We ran ωB97X-D3(BJ) on gaseous SnCl(NH2)3⁺ (doublet, cation of: triamidochlorotin) and found that its widest N–Sn–N angle is 124 °. We ran ωB97X-D3(BJ) on gaseous SnH(NH2)3⁻ (doublet, anion of: triamidohydridotin) (remark: the ion is at best metastable) and found that its widest N–Sn–N angle is 110 °.